Relaxed structures from a DFT study of the step MoCl5 → MoCl4* + Cl* on bare Rh(111)

They can include metastable forms, forms that only their symmetry keeps from distorting, and reference structures, such as a clean host or a free molecule. Many lattices were held, and may come from another functional. Learned potentials proposed many of the starting structures, and made any amorphous part.

A slab (5 Cl, 1 Mo and 64 Rh atoms, net moment 6.2 μB), relaxed in r2SCAN+rVV10 with the first 32 atoms held:
70
Lattice="10.7142 0 0 -5.3571 9.2788 0 0 0 19" pbc="T T F"
Rh 0 1.546 4.75
Rh 2.679 1.546 4.75
Rh 5.357 1.546 4.75
Rh 8.036 1.546 4.75
Rh -1.339 3.866 4.75
Rh 1.339 3.866 4.75
Rh 4.018 3.866 4.75
Rh 6.696 3.866 4.75
Rh -2.679 6.186 4.75
Rh 0 6.186 4.75
Rh 2.679 6.186 4.75
Rh 5.357 6.186 4.75
Rh -4.018 8.506 4.75
Rh -1.339 8.506 4.75
Rh 1.339 8.506 4.75
Rh 4.018 8.506 4.75
Rh 1.339 0.773 6.937
Rh 4.018 0.773 6.937
Rh 6.696 0.773 6.937
Rh 9.375 0.773 6.937
Rh 0 3.093 6.937
Rh 2.679 3.093 6.937
Rh 5.357 3.093 6.937
Rh 8.036 3.093 6.937
Rh -1.339 5.413 6.937
Rh 1.339 5.413 6.937
Rh 4.018 5.413 6.937
Rh 6.696 5.413 6.937
Rh -2.679 7.732 6.937
Rh 0 7.732 6.937
Rh 2.679 7.732 6.937
Rh 5.357 7.732 6.937
Rh 2.673 0.02 9.113
Rh 5.354 0.011 9.1
Rh 10.707 0.01 9.096
Rh -1.335 2.334 9.076
Rh 1.321 2.318 9.119
Rh 4.028 2.317 9.115
Rh 6.683 2.335 9.076
Rh 0.008 4.632 9.132
Rh 5.344 4.636 9.132
Rh 2.675 4.651 9.098
Rh -1.344 6.956 9.089
Rh 1.333 6.991 9.126
Rh 4.015 6.987 9.127
Rh 6.695 6.955 9.09
Rh 2.676 9.278 9.076
Rh 8.031 4.62 9.157
Rh 8.034 1.548 11.143
Rh -4.002 8.486 11.242
Rh -1.364 8.487 11.245
Rh 0.016 1.527 11.286
Rh 2.675 1.505 11.285
Rh 5.331 1.533 11.284
Rh 1.319 3.907 11.275
Rh 4.021 3.91 11.271
Rh -2.686 6.221 11.255
Rh -0.01 6.205 11.25
Rh 2.67 6.233 11.259
Rh 5.36 6.207 11.256
Rh 1.321 8.51 11.32
Rh 4.024 8.508 11.307
Rh -1.326 3.906 11.423
Rh 6.665 3.911 11.445
Cl 2.658 3.087 13.135
Mo 8.002 2.346 13.316
Cl 6.259 0.577 13.507
Cl 9.775 0.606 13.505
Cl -1.05 3.992 13.825
Cl 6.336 3.984 13.828

A slab (5 Cl, 1 Mo and 64 Rh atoms, net moment 0.8 μB), relaxed in rev-vdW-DF2 with the first 32 atoms held:
70
Lattice="10.7142 0 0 -5.3571 9.2788 0 0 0 19" pbc="T T F"
Rh 0 1.546 4.75
Rh 2.679 1.546 4.75
Rh 5.357 1.546 4.75
Rh 8.036 1.546 4.75
Rh -1.339 3.866 4.75
Rh 1.339 3.866 4.75
Rh 4.018 3.866 4.75
Rh 6.696 3.866 4.75
Rh -2.679 6.186 4.75
Rh 0 6.186 4.75
Rh 2.679 6.186 4.75
Rh 5.357 6.186 4.75
Rh -4.018 8.506 4.75
Rh -1.339 8.506 4.75
Rh 1.339 8.506 4.75
Rh 4.018 8.506 4.75
Rh 1.339 0.773 6.937
Rh 4.018 0.773 6.937
Rh 6.696 0.773 6.937
Rh 9.375 0.773 6.937
Rh 0 3.093 6.937
Rh 2.679 3.093 6.937
Rh 5.357 3.093 6.937
Rh 8.036 3.093 6.937
Rh -1.339 5.413 6.937
Rh 1.339 5.413 6.937
Rh 4.018 5.413 6.937
Rh 6.696 5.413 6.937
Rh -2.679 7.732 6.937
Rh 0 7.732 6.937
Rh 2.679 7.732 6.937
Rh 5.357 7.732 6.937
Rh 2.674 0.02 9.115
Rh 5.355 0.012 9.106
Rh 10.707 0.01 9.102
Rh -1.335 2.335 9.084
Rh 1.323 2.32 9.125
Rh 4.026 2.319 9.121
Rh 6.683 2.335 9.084
Rh 0.004 4.635 9.133
Rh 2.674 4.649 9.102
Rh 5.347 4.637 9.136
Rh -1.343 6.957 9.095
Rh 1.334 6.988 9.127
Rh 4.016 6.983 9.129
Rh 6.695 6.957 9.094
Rh 2.676 9.274 9.079
Rh 8.03 4.619 9.163
Rh 8.032 1.542 11.153
Rh 0.014 1.53 11.3
Rh 2.676 1.506 11.299
Rh 5.333 1.537 11.298
Rh 1.315 3.908 11.287
Rh 4.021 3.91 11.283
Rh -2.687 6.221 11.266
Rh -0.013 6.204 11.261
Rh 2.669 6.233 11.268
Rh 5.36 6.206 11.267
Rh -4.003 8.488 11.251
Rh -1.363 8.491 11.257
Rh 1.323 8.512 11.334
Rh 4.023 8.509 11.319
Rh -1.332 3.901 11.442
Rh 6.667 3.909 11.466
Cl 2.654 3.088 13.149
Mo 7.995 2.375 13.323
Cl 6.275 0.586 13.508
Cl 9.765 0.631 13.501
Cl -1.06 3.998 13.863
Cl 6.323 3.982 13.869

A slab (5 Cl, 1 Mo and 64 Rh atoms, net moment 0.8 μB), relaxed in PBEsol with the first 32 atoms held:
70
Lattice="10.7142 0 0 -5.3571 9.2788 0 0 0 19" pbc="T T F"
Rh 0 1.546 4.75
Rh 2.679 1.546 4.75
Rh 5.357 1.546 4.75
Rh 8.036 1.546 4.75
Rh -1.339 3.866 4.75
Rh 1.339 3.866 4.75
Rh 4.018 3.866 4.75
Rh 6.696 3.866 4.75
Rh -2.679 6.186 4.75
Rh 0 6.186 4.75
Rh 2.679 6.186 4.75
Rh 5.357 6.186 4.75
Rh -4.018 8.506 4.75
Rh -1.339 8.506 4.75
Rh 1.339 8.506 4.75
Rh 4.018 8.506 4.75
Rh 1.339 0.773 6.937
Rh 4.018 0.773 6.937
Rh 6.696 0.773 6.937
Rh 9.375 0.773 6.937
Rh 0 3.093 6.937
Rh 2.679 3.093 6.937
Rh 5.357 3.093 6.937
Rh 8.036 3.093 6.937
Rh -1.339 5.413 6.937
Rh 1.339 5.413 6.937
Rh 4.018 5.413 6.937
Rh 6.696 5.413 6.937
Rh -2.679 7.732 6.937
Rh 0 7.732 6.937
Rh 2.679 7.732 6.937
Rh 5.357 7.732 6.937
Rh 2.677 9.266 9.047
Rh -0.006 0.01 9.074
Rh 2.675 0.02 9.086
Rh 5.356 0.012 9.079
Rh -1.333 2.334 9.053
Rh 1.322 2.318 9.099
Rh 4.029 2.317 9.096
Rh 6.683 2.334 9.052
Rh 0.005 4.632 9.103
Rh 2.675 4.646 9.073
Rh 5.347 4.634 9.104
Rh 8.031 4.618 9.129
Rh -1.342 6.956 9.065
Rh 1.334 6.988 9.098
Rh 4.017 6.983 9.1
Rh 6.696 6.956 9.064
Rh 8.035 1.537 11.088
Rh 2.677 1.504 11.244
Rh 1.32 3.909 11.235
Rh 4.024 3.911 11.232
Rh -2.685 6.224 11.207
Rh -0.012 6.202 11.202
Rh 2.671 6.234 11.211
Rh 5.361 6.206 11.207
Rh -3.998 8.485 11.195
Rh -1.363 8.487 11.199
Rh 0.018 1.524 11.25
Rh 5.334 1.531 11.252
Rh 1.322 8.51 11.275
Rh 4.028 8.507 11.265
Rh -1.326 3.904 11.381
Rh 6.67 3.913 11.397
Cl 2.662 3.095 13.035
Mo 7.989 2.361 13.232
Cl 6.28 0.581 13.369
Cl 9.752 0.624 13.362
Cl -1.073 3.961 13.763
Cl 6.338 3.959 13.763
